| Compound | Space group | Case | Theory | Remark | Result |
|---|---|---|---|---|---|
| Ba9Ga4 | I4/m | (110) surface, 9.4 Å film | optB88-vdW | doubtful: it includes the strain energy of another functional's geometry | surface energy 0.57 J/m^2 |
| SrAgCu2Sb2 | P-3m1 | (10-10) surface, 3.8 Å film | HSE | doubtful: it includes the strain energy of another functional's geometry | surface energy 0.74 J/m^2 |
| rock-salt LaSb | Fm-3m | neutral interstitial H atom, 32-atom cell, Sb-rich growth conditions | r2SCAN+SOC | - | energy of formation 0.83 eV |
| Hf3 In3 Ti2 | P6_3/mcm | - | r²SCAN | - | lattice parameter along the a axis 8.268 Å; unit cell dimension c 5.589 Å |